Simulation summary

## antiferrodistortive strontium titanium oxide, Al substituting for Ti (Al(Ti)), charge 0, spin 1/2, about C1 symmetry, nucleus: O with 1 Al at 1.90 Å, 1 Ti at 1.96 Å and 4 Sr at 2.75 to 2.78 Å, 2.61 Å from the atom with the most spin
hybrid DFT (HSE06) results
remark: this charge is never the stable one; some of the distortion may be the host's own
¹⁷O A-tensor eigenvalue of smallest magnitude: 2.26 MHz
¹⁷O principal hyperfine coupling constant (middle by magnitude): 2.59 MHz
principal component of A(¹⁷O) with the largest absolute value: -46.7 MHz
core spin-polarisation contribution to A_iso(¹⁷O): 14.1 MHz

## α-aluminium oxide, C substituting for Al complexed with a vacancy on the Al sublattice (C(Al)–V(Al)), charge +2, spin 2, about C1 symmetry, nucleus: O with 3 Al at 1.87 to 1.94 Å, 5.07 Å from the atom with the most spin, mean of 2 alike
hybrid DFT (HSE06) results
remark: the ground state is unsure
¹⁷O A-tensor eigenvalue of smallest magnitude: 18.0 MHz
¹⁷O principal hyperfine coupling constant (middle by magnitude): 18.2 MHz
principal component of A(¹⁷O) with the largest absolute value: -72.4 MHz
core spin-polarisation contribution to A_iso(¹⁷O): 25.3 MHz